Simulation summary

Calculations on monoclinic FrAgF5 in C2/m with HSE06 (remark: without LO-TO splitting) yield a highest phonon wavenumber at q = 0 (without LO–TO splitting) of 620 cm⁻¹.